Simulation summary

Na [Im-3m] | GGA-PBEsol | elastic constant C44 6.47 GPa | Poisson's ratio (Voigt–Reuss–Hill average) 0.342; vs measured: C44 = 4.19 GPa (single crystal, 299 K, adiabatic), Poisson's ratio = 0.34 (bcc, 298 K, annealed)
wurtzite GaSb [P63mc] | PET-OMat-S (machine-learned potential) | elastic constant C44 23.82 GPa | Poisson's ratio (Voigt–Reuss–Hill average) 0.240 | Vickers hardness HV from an empirical formula 4.137 GPa | longitudinal wave velocity of the polycrystalline aggregate 3.889 km s⁻¹ | isotropic aggregate VS 2.275 km s⁻¹ | θD from elastic constants 241.6 K; vs measured: GaSb (F-43m): longitudinal speed of sound = 4.26 km/s (298 K), transverse speed of sound = 2.52 km/s, Debye temperature = 266 K (referred to 0 K); GaSb (sphalerite, F-43m): Knoop hardness = 4.48 GPa (varies by 0.27 GPa with indenter orientation); GaSb (zincblende, F-43m): Poisson's ratio = 0.31
BiO6Sc3 [R3] | SevenNet-0+D3(BJ) (machine-learned potential) | elastic constant C44 61.75 GPa | Poisson's ratio (Voigt–Reuss–Hill average) 0.319 | longitudinal wave velocity of the polycrystalline aggregate 6.226 km s⁻¹ | isotropic aggregate VS 3.213 km s⁻¹ | θD from elastic constants 460.0 K
half-Heusler HfPtGe [F-43m] | GGA-PBE | elastic constant C44 77.52 GPa | Poisson's ratio (Voigt–Reuss–Hill average) 0.321 | longitudinal wave velocity of the polycrystalline aggregate 4.285 km s⁻¹ | isotropic aggregate VS 2.199 km s⁻¹ | θD from elastic constants 272.1 K
Co2Si6Zr [I4/mmm] | SevenNet-0 (machine-learned potential) | elastic constant C44 54.20 GPa
Zr3W3Al2C4 [P3m1] | PET-OMat-S (machine-learned potential) | elastic constant C44 137.7 GPa
CoNiRuSi6 [P3m1] | SevenNet-l3i5 (machine-learned potential) | elastic constant C44 34.09 GPa | Poisson's ratio (Voigt–Reuss–Hill average) 0.437 | longitudinal wave velocity of the polycrystalline aggregate 6.101 km s⁻¹ | isotropic aggregate VS 2.046 km s⁻¹ | θD from elastic constants 289.9 K
LaNd [R-3m] | MACE-MPA-0 (machine-learned potential) | elastic constant C44 15.80 GPa | Poisson's ratio (Voigt–Reuss–Hill average) 0.232 | longitudinal wave velocity of the polycrystalline aggregate 2.826 km s⁻¹ | isotropic aggregate VS 1.669 km s⁻¹ | θD from elastic constants 166.4 K
ordered In0.75Ga0.25Se [P3m1] | PET-OMAD-S+D3(BJ) (machine-learned potential) | elastic constant C44 8.86 GPa
Pb4SSe2Te [P3m1] | GGA-PBE | elastic constant C44 9.12 GPa
Al4Au4BaTa [P4mm] | PET-OMat-S (machine-learned potential) | elastic constant C44 2.73 GPa | Poisson's ratio (Voigt–Reuss–Hill average) 0.444
CaCdBe6S8 [P-42m] | MACE-MPA-0 (machine-learned potential) | elastic constant C44 17.62 GPa | Poisson's ratio (Voigt–Reuss–Hill average) 0.357 | longitudinal wave velocity of the polycrystalline aggregate 6.105 km s⁻¹ | isotropic aggregate VS 2.883 km s⁻¹ | θD from elastic constants 370.9 K